Simulation summary

formula	space group	method	remark	maximum zone-center phonon frequency (no LO-TO splitting) [cm^-1]
Ta2W2Nb	C2/m, monoclinic	DFT-HSE06	without LO-TO splitting	215
K5AuBi2	R-3m, rhombohedral	DFT-r2SCAN	without LO-TO splitting	143